{"compound": "BeZnTe₂", "space_group": "P4̄m2", "system": "-0.75% biaxial strain in the (001) plane", "method": "GGA-PBEsol", "remark": "without LO-TO splitting", "highest optical phonon frequency at Γ [cm-1]": 478}
{"compound": "SrCaP₄", "space_group": "C2", "method": "PET-MAD-S 1.6 (machine-learned potential)", "remark": "without LO-TO splitting", "highest optical phonon frequency at Γ [cm-1]": 410}